When diffusion of interstitial iridium in cubic niobium metal in No. 229 is calculated with optB86b-vdW on r²SCAN geometries (remark: not checked against measurements), the transition-state solution energy of Ir, highest saddle, vs. elemental bulk Ir is 2.21 eV.

When diffusion of interstitial iridium in tetragonal tantalum metal in No. 136 is calculated with PBEsol on r²SCAN geometries (remark: not checked against measurements), the transition-state solution energy of Ir, highest saddle, vs. elemental bulk Ir is 2.60 eV.

When Os migration by the interstitial mechanism in TiB2 in P6/mmm is calculated with PBEsol on r²SCAN geometries (remark: not checked against measurements; may not be converged with the cell's size), the transition-state solution energy of Os, highest saddle, vs. elemental bulk Os is 12.82 eV.

We ran optB86b-vdW on r²SCAN geometries on diffusion of interstitial rhenium in tetragonal tungsten disilicide in No. 139 (remark: not checked against measurements; may not be converged with the cell's size) and found that its transition-state solution energy of Re, highest saddle, vs. elemental bulk Re is 9.06 eV.

When diffusion of interstitial iron in hexagonal hafnium in No. 194 is calculated with RPBE on r²SCAN geometries (remark: not checked against measurements), the transition-state solution energy of Fe, highest saddle, vs. elemental bulk Fe is 1.74 eV.

We ran r²SCAN on diffusion of interstitial silver in hexagonal zirconium diboride in No. 191 (remark: not checked against measurements; may not be converged with the cell's size; a lower path may be missing) and found that its transition-state solution energy of Ag, highest saddle, vs. elemental bulk Ag is 13.58 eV.